Computed values

Compound  Symmetry  Theory  Volume [Å³/atom]
MoGa  Cmcm, No. 63  PBEsol  15